Computed values

## Ca<sub>2</sub>SSe (R-3m, No. 166), uniaxial strain ∥ [0001]: -0.75%
PET-MAD-S 1.6 (machine-learned potential) results
volume per atom: 24.6 Å3/atom

## Mg<sub>3</sub>VO<sub>4</sub> (P2/c, No. 13)
HSE06 results
calculated energy band gap: 3.32 eV

## Ag<sub>2</sub>ZnSnS<sub>4</sub> (AZTS) (Pc, No. 7), +0.75% (001) biaxial strain
r²SCAN results
softest optical mode frequency at q = 0 (negative if unstable): 34.92 cm^-1

## Ca<sub>2</sub>Si (dicalcium silicide) (Fm-3m, No. 225), uniaxial strain ∥ [001]: +1.5%
LDA results
volume per atom: 29.0 Å3/atom